Calculated properties

Li3SbO4 [P2/c], (010) surface, 12.2 Å film; HSE; E$_{vac}$ − E$_{CBM}$ 3.80 eV
MgCd2HgTe4 [Pm], S substituting for Te (next to 1 Cd, 2 Hg and 1 Mg), 1 in 16; GAM; energy of substitution -0.12 eV